Simulation summary

gaseous SnF3(OH), name: trifluoro(hydroxo)tin by ωB97M-V//ωB97X-D3(BJ) -> Sn 5s character of the excess-electron orbital in the relaxed anion 40 %, F 2p character of the excess-electron orbital in the relaxed anion 26 %, Sn 5p character of the excess-electron orbital in the relaxed anion 20 %, O 2p character of the excess-electron orbital in the relaxed anion 6 %, fraction of the excess-electron orbital not spanned by the occupied free-atom shells at the anion equilibrium geometry 5 %, rms radius of the anion orbital holding the extra electron after geometry relaxation 1.8 angstrom